Within r2SCAN+rVV10, C4H6N2O7SSr in No. 2 is found to have a hole eff. mass (16° from [110]) of 2.2 m0 and a hole eff. mass (2° from [1−10]) of 2.7 m0.
C18H18N2S2 in No. 9 was studied in r2SCAN+rVV10, where its hole effective mass along [001] equals 6.7 m0 and its effective hole mass parallel to b equals 12 m0.
Within r2SCAN, Cs1 Ge1 O3 Rb1 in No. 12 is found to have a hole eff. mass (6° from [10−1]) of 9.2 m0, a hole eff. mass (17° from [101]) of 14 m0 and an effective hole mass parallel to b of 31 m0.
Ac2 Cd1 O6 Zr1 in No. 14 was studied in r2SCAN, where its hole effective mass m_h* at 2° from [100] equals 1.1 m0, its effective hole mass parallel to b equals 1.2 m0 and its valence-band hole effective mass at an angle of 2° to the reciprocal axis c* equals 3.2 m0.
Rb2CePd3S6 in Fmmm was studied in r2SCAN+rVV10, where its hole effective mass along the a axis equals 2.0 m0 and its hole effective mass along [001] equals 3.2 m0.
Within r2SCAN+U, Ag1 Co2 F8 Zn1 in No. 65 is found to have a hole effective mass along [001] of 4.4 m0 and a hole effective mass along the a axis of 45 m0.
Li5H4F in R-3m was studied in r2SCAN, where its m_h* (ab plane) equals 1.1 m0 and its hole effective mass along [001] equals 1.3 m0.
Cl12 Ni1 Sc7 in No. 148 was studied in r2SCAN, where its m_h* (ab plane) equals 12 m0 and its hole effective mass along [001] equals 11 m0.
Within r2SCAN+rVV10, LaZn3Sb3 in P63/mmc is found to have a m_h* (ab plane) of 0.31 m0 and a hole effective mass along [001] of 0.62 m0.
CsUOsO6 in Imma was studied in r2SCAN, where its hole effective mass along the a axis equals 0.39 m0, its hole effective mass along [001] equals 5.0 m0 and its effective hole mass parallel to b equals 9.0 m0.
Within r2SCAN, Ag2 Cu2 S4 Ti1 in No. 121 is found to have a m_h* (ab plane) of 1.8 m0 and a hole effective mass along [001] of 0.98 m0.
Ba6 Cl2 O12 Pt1 Ru2 in No. 164 was studied in r2SCAN, where its m_h* (ab plane) equals 5.6 m0.